gaseous MoO2(NMe2)⁻, anion of: (dimethylamido)dioxomolybdenum | ωB97M-V//ωB97X-D3(BJ) | lowest-energy spin multiplicity: 1
gaseous Nb(NH2)⁻, anion of: amidoniobium | ωB97M-V//ωB97X-D3(BJ) | lowest-energy spin multiplicity: 4
gaseous MoCl4(NH2)⁺, cation of: amidotetrachloromolybdenum | ωB97M-V//ωB97X-D3(BJ) | lowest-energy spin multiplicity: 1
gaseous V(SMe)4 | ωB97M-V//PBE0-D3(BJ) | spin multiplicity 2S+1 of the electronic ground state: 2
gaseous AlI2 | ωB97M-V//PBE0-D3(BJ) | spin multiplicity 2S+1 of the electronic ground state: 2
gaseous Rh(EtCp), name: (ethylcyclopentadienyl)rhodium | ωB97M-V//ωB97X-D3(BJ) | lowest-energy spin multiplicity: 3
gaseous SiMe2Ph⁻, anion of: dimethyl(phenyl)silicon | ωB97M-V//ωB97X-D3(BJ) | lowest-energy spin multiplicity: 1
gaseous TiCp⁺, cation of: (cyclopentadienyl)titanium | ωB97M-V//ωB97X-D3(BJ) | lowest-energy spin multiplicity: 3
gaseous TaCl2Br⁺, cation of: bromodichlorotantalum | ωB97M-V//ωB97X-D3(BJ) | lowest-energy spin multiplicity: 2
gaseous TaOI, name: iodooxotantalum | ωB97M-V//ωB97X-D3(BJ) (remark: a ground state's spin is unsure) | lowest-energy spin multiplicity: 3
gaseous CoCp⁺, cation of: (cyclopentadienyl)cobalt | ωB97M-V//ωB97X-D3(BJ) | lowest-energy spin multiplicity: 4
gaseous Rh(C5Me5)(CO)⁺, cation of: carbonyl(pentamethylcyclopentadienyl)rhodium | ωB97M-V//ωB97X-D3(BJ) | lowest-energy spin multiplicity: 2
gaseous CFBrI⁻, anion of: bromofluoroiodomethyl radical | ωB97M-V//ωB97X-D3(BJ) | lowest-energy spin multiplicity: 1
gaseous OsMe⁺, cation of: methylosmium | ωB97M-V//ωB97X-D3(BJ) | lowest-energy spin multiplicity: 5
gaseous Rh(cyclo[C(CH2CH2)CHCHCHCH])(chd), chd: 1,3-cyclohexadiene | ωB97M-V//ωB97X-D3(BJ) | 2S+1 (ground state): 2
gaseous Co(OAc), name: (acetato)cobalt | ωB97M-V//ωB97X-D3(BJ) | lowest-energy spin multiplicity: 3